Simulation summary

reaction HCl* → Cl* + H* on Mo/N-terminated β-Mo2N(001)
functional: harmonic transition-state theory on r2SCAN+rVV10//rev-vdW-DF2
remark: the same calculation in rev-vdW-DF2 missed its lab check on barriers
log10 of the rate constant of the forward reaction in s⁻¹ at 200 °C: 12.0
log10 of the rate constant of the forward reaction in s⁻¹ at 300 °C: 11.9
log10 of the rate constant of the forward reaction in s⁻¹ at 400 °C: 11.9
log10 of the reverse rate coefficient in s⁻¹ per surface site at 300 °C, for unit coverages of the reacting species: -5.8
log10 of the probability of reaction per surface impingement from the gas at 300 °C: 0.0